| crystal | symmetry | system | functional | remark | result |
|---|---|---|---|---|---|
| diffusion of the pair of substitutional Si and a vacancy on Al sites along the Σ5 (310)[001] symmetric tilt grain boundary in CsCl-type IrAl | - | - | RPBE | not checked against measurements | diffusion barrier along [001] 1.14 eV; diffusion barrier along [1-30] 3.48 eV; lowest activation energy for migration along the boundary minus that in the bulk -1.18 eV; migration barrier in the easiest direction minus the bulk's, plus the segregation energy -1.44 eV |
| diffusion of the B interstitial or interstitialcy along the Σ5 (310)[001] symmetric tilt grain boundary in diamond-cubic Si | - | charge +1 | GGA-PBEsol | not checked against measurements; no finite-size charge correction | diffusion barrier along [001] 0.85 eV; diffusion barrier along [1-30] 0.74 eV; lowest activation energy for migration along the boundary minus that in the bulk -0.39 eV |
| dinickel silicide (Ni$_2$Si) | Pnma, #62 | Os interstitial migration, cell setting with b < a < c | r²SCAN | not checked against measurements | diffusion barrier along [010] 2.04 eV; solution energy at the highest saddle point, relative to bulk Os 5.79 eV |
| rhodium aluminide (RhAl) | Pm-3m, #221 | vacancy-mediated migration of Ti, substitutional on the Rh site, paired with V_Rh | optB86b-vdW on r2SCAN geometries | not checked against measurements; an upper bound; activation energies built on it missed their lab check | 3D migration barrier 3.45 eV; maximum saddle-point energy of the dopant-moving jumps, with the lowest dopant–vacancy pair as zero 2.34 eV |
| niobium diboride (NbB$_2$) | P6/mmm, #191 | vacancy-mediated migration of Rh, substitutional on the Nb site, paired with V_Nb | RPBE on r2SCAN geometries | not checked against measurements; activation energies built on it missed their lab check | migration barrier within the (001) plane 4.47 eV; upper limit on the migration energy for diffusion in all three dimensions 7.51 eV; maximum saddle-point energy of the dopant-moving jumps, with the lowest dopant–vacancy pair as zero 1.44 eV |
| tantalum(III) nitride (TaN) | P-62m, #189 | Os interstitial migration | PBEsol on r2SCAN geometries | not checked against measurements | diffusion barrier along [001] 2.41 eV; upper limit on the migration energy for diffusion in all three dimensions 3.43 eV |
| ZrN | Fm-3m | Cd migration by the interstitial mechanism | RPBE on r2SCAN geometries | not checked against measurements | 3D migration barrier 2.06 eV; solution energy at the highest saddle point, relative to bulk Cd 13.29 eV; energy cost of the true interstitial over the most stable form, where it replaces a host atom on its site 1.34 eV; migration barrier for purely interstitial diffusion, without occupying a host lattice site 0.72 eV |
| diffusion of the pair of substitutional Cu and a vacancy on Si sites along the Σ11 (113)[1-10] symmetric tilt grain boundary in fluorite CoSi2 | - | - | r²SCAN | not checked against measurements; a path might leave an antisite behind; a lower path may exist | diffusion barrier along [1-10] 2.08 eV; lowest activation energy for migration along the boundary minus that in the bulk 0.27 eV; migration barrier in the easiest direction minus the bulk's, plus the segregation energy -2.75 eV |
| AlMo$_3$ | Pm-3n, #223 | vacancy-mediated migration of Mg, substitutional on the Mo site, paired with V_Mo | RPBE on r2SCAN geometries | not checked against measurements; an upper bound; activation energies built on it missed their lab check | diffusion barrier along [010] 3.61 eV; upper limit on the migration energy for diffusion in all three dimensions 3.84 eV; maximum saddle-point energy of the dopant-moving jumps, with the lowest dopant–vacancy pair as zero 2.32 eV |
| diffusion of the pair of substitutional Cl and a vacancy on Cu sites along the (112)[1-10] symmetric tilt grain boundary in θ-CuAl2 | - | - | GGA-PBEsol | not checked against measurements; a path might leave an antisite behind; a lower path may exist | diffusion barrier along [1-10] 2.52 eV; diffusion barrier along [11-1] 2.52 eV |
| Ni2Al3 | P-3m1 | Ru migration by the vacancy mechanism, on Ni's site, paired with a vacancy of Ni | r²SCAN | not checked against measurements; the whole cell distorts, so it may depend on the cell's size; activation energies built on it missed their lab check | migration barrier within the (001) plane 2.63 eV; upper limit on the migration energy for diffusion in all three dimensions 2.81 eV; maximum saddle-point energy of the dopant-moving jumps, with the lowest dopant–vacancy pair as zero 2.59 eV |
| diffusion of the interstitial Cu along the Σ5 (001) twist grain boundary in rock-salt TiN | - | - | GGA-PBEsol | not checked against measurements | diffusion barrier along [310] 5.28 eV; diffusion barrier along [-130] 5.28 eV; lowest activation energy for migration along the boundary minus that in the bulk 4.01 eV; migration barrier in the easiest direction minus the bulk's, plus the segregation energy -3.18 eV |
| trinickel silicide (Ni$_3$Si) | Pm-3m, #221 | Al interstitial migration | RPBE on r2SCAN geometries | not checked against measurements; a lower, disordered structure isn't counted | migration barrier within the (100) plane 0.96 eV; 3D migration barrier 1.12 eV; solution energy at the highest saddle point, relative to bulk Al 3.44 eV |
| zirconium boride (ZrB$_2$) | P6/mmm, #191 | vacancy-mediated migration of Sb, substitutional on the Zr site, paired with V_Zr | optB86b-vdW on r2SCAN geometries | not checked against measurements; an upper bound; activation energies built on it missed their lab check | migration barrier within the (001) plane 4.92 eV; upper limit on the migration energy for diffusion in all three dimensions 8.49 eV; maximum saddle-point energy of the dopant-moving jumps, with the lowest dopant–vacancy pair as zero 0.84 eV |
| diffusion of the interstitial H along the coincidence interface of Si-terminated CoSi2(111) with N-terminated WC-type TaN(0001) | - | near-coincidence 7:12 cell, rotated through 10.9°, TaN layer under -2.2% and -2.2% in-plane strain | RPBE | the same calculation in r2SCAN missed its lab check; an idealized interface; a lower structure may exist; the clean interface may be only metastable | diffusion barrier along [-101] 1.25 eV; diffusion barrier along [1-21] 1.25 eV; lowest activation energy for migration along the boundary minus that in the bulk 1.04 eV; migration barrier in the easiest direction minus the bulk's, plus the segregation energy 0.06 eV |
| titanium(IV) carbide (TiC) | Fm-3m, #225 | Ir interstitial migration | optB86b-vdW on r2SCAN geometries | not checked against measurements | 3D migration barrier 1.51 eV; solution energy at the highest saddle point, relative to bulk Ir 9.25 eV |
| titanium trialuminide (TiAl$_3$) | I4/mmm, #139 | vacancy-mediated migration of Ru, from substitutional Ru on the Al sublattice plus an Al vacancy, the most stable pair having Ru on an Ti site | r²SCAN | not checked against measurements; an upper bound; activation energies built on it missed their lab check | migration barrier within the (001) plane 1.78 eV; upper limit on the migration energy for diffusion in all three dimensions 2.37 eV; maximum saddle-point energy of the dopant-moving jumps, with the lowest dopant–vacancy pair as zero 1.68 eV |
| Ti2N | P42/mnm | Ga migration by the interstitial mechanism | PBEsol on r2SCAN geometries | not checked against measurements | diffusion barrier along [001] 0.08 eV; 3D migration barrier 2.56 eV; solution energy at the highest saddle point, relative to bulk Ga 3.82 eV |
| tantalum(IV) carbide (TaC) | Fm-3m, #225 | vacancy-mediated migration of Fe, substitutional on the C site, paired with V_C | RPBE on r2SCAN geometries | not checked against measurements; activation energies built on it missed their lab check | 3D migration barrier 2.14 eV; maximum saddle-point energy of the dopant-moving jumps, with the lowest dopant–vacancy pair as zero 1.29 eV |
| NbSi2 | P6222 | Zr migration by the vacancy mechanism, on Nb's site, paired with a vacancy of Nb | RPBE on r2SCAN geometries | not checked against measurements; an upper bound; activation energies built on it missed their lab check | diffusion barrier along [001] 4.65 eV; upper limit on the migration energy for diffusion in all three dimensions 4.87 eV; maximum saddle-point energy of the dopant-moving jumps, with the lowest dopant–vacancy pair as zero 3.76 eV |
| RuSi | Pm-3m | Sb migration by the vacancy mechanism, on Si's site, paired with a vacancy of Si | PBEsol on r2SCAN geometries | not checked against measurements; activation energies built on it missed their lab check | 3D migration barrier 2.78 eV; maximum saddle-point energy of the dopant-moving jumps, with the lowest dopant–vacancy pair as zero 2.78 eV |
| titanium disilicide (TiSi$_2$) | Fddd, #70 | vacancy-mediated migration of Ir, starting from Ir_Si + V_Si, lowest-energy pair with Ir moved to the Ti site, axes a < b < c | optB86b-vdW on r2SCAN geometries | not checked against measurements; activation energies built on it missed their lab check | 3D migration barrier 1.28 eV; maximum saddle-point energy of the dopant-moving jumps, with the lowest dopant–vacancy pair as zero 1.32 eV |
| V2N | P-31m | Ti migration by the vacancy mechanism, on V's site, paired with a vacancy of V | RPBE on r2SCAN geometries | not checked against measurements; a lower path may be missing; activation energies built on it missed their lab check | migration barrier within the (001) plane 2.46 eV; upper limit on the migration energy for diffusion in all three dimensions 2.53 eV; maximum saddle-point energy of the dopant-moving jumps, with the lowest dopant–vacancy pair as zero 2.29 eV |
| Al3Sc | Pm-3m | Cd migration by the vacancy mechanism, on Al's site, paired with a vacancy of Al | optB86b-vdW on r2SCAN geometries | not checked against measurements; activation energies built on it missed their lab check | 3D migration barrier 0.94 eV; maximum saddle-point energy of the dopant-moving jumps, with the lowest dopant–vacancy pair as zero 0.78 eV |
| hafnium diboride (HfB$_2$) | P6/mmm, #191 | vacancy-mediated migration of Bi, substitutional on the Hf site, paired with V_Hf | RPBE on r2SCAN geometries | not checked against measurements; an upper bound; activation energies built on it missed their lab check | migration barrier within the (001) plane 5.69 eV; upper limit on the migration energy for diffusion in all three dimensions 8.44 eV; maximum saddle-point energy of the dopant-moving jumps, with the lowest dopant–vacancy pair as zero 1.33 eV |
| tungsten hemicarbide (W$_2$C) | P-31m, #162 | vacancy-mediated migration of Sn, substitutional on the W site, paired with V_W | optB86b-vdW on r2SCAN geometries | not checked against measurements; activation energies built on it missed their lab check | migration barrier within the (001) plane 3.75 eV; upper limit on the migration energy for diffusion in all three dimensions 3.99 eV; maximum saddle-point energy of the dopant-moving jumps, with the lowest dopant–vacancy pair as zero 3.75 eV |
| tungsten silicide (WSi$_2$) | I4/mmm, #139 | Re interstitial migration | RPBE on r2SCAN geometries | not checked against measurements | migration barrier within the (001) plane 1.32 eV; 3D migration barrier 1.90 eV |
| metallic silver (Ag) | Fm-3m, #225 | vacancy-mediated migration of W, substitutional on the Ag site, paired with V_Ag | optB86b-vdW on r2SCAN geometries | not checked against measurements | 3D migration barrier 1.28 eV; maximum saddle-point energy of the dopant-moving jumps, with the lowest dopant–vacancy pair as zero 1.28 eV; solute–vacancy binding energy (positive = attractive) 0.01 eV |
| dipalladium silicide (Pd$_2$Si) | P-62m, #189 | vacancy-mediated migration of Sn, substitutional on the Pd site, paired with V_Pd | r²SCAN | not checked against measurements; an upper bound; activation energies built on it missed their lab check | migration barrier within the (001) plane 1.33 eV; maximum saddle-point energy of the dopant-moving jumps, with the lowest dopant–vacancy pair as zero 0.59 eV |
| wolfram (W) | Im-3m, #229 | vacancy-mediated migration of Os, substitutional on the W site, paired with V_W | r²SCAN | not checked against measurements | 3D migration barrier 1.77 eV; maximum saddle-point energy of the dopant-moving jumps, with the lowest dopant–vacancy pair as zero 1.66 eV; solute–vacancy binding energy (positive = attractive) 0.52 eV |
| OsAl | Pm-3m | Sc migration by the vacancy mechanism, starting from Sc on Os's site and a vacancy of Os, whose lowest pair has Sc moved to Al's site | PBEsol on r2SCAN geometries | not checked against measurements; an upper bound; activation energies built on it missed their lab check | 3D migration barrier 2.97 eV; maximum saddle-point energy of the dopant-moving jumps, with the lowest dopant–vacancy pair as zero 1.66 eV |
| rhodium monosilicide (RhSi) | Pnma, #62 | vacancy-mediated migration of Pd, replacing rhodium, paired with a rhodium vacancy, b the shortest and c the longest axis | r²SCAN | not checked against measurements; an upper bound; activation energies built on it missed their lab check | diffusion barrier along [010] 3.03 eV; upper limit of the migration energy within the (001) plane 3.08 eV; upper limit on the migration energy for diffusion in all three dimensions 3.59 eV; maximum saddle-point energy of the dopant-moving jumps, with the lowest dopant–vacancy pair as zero 2.58 eV |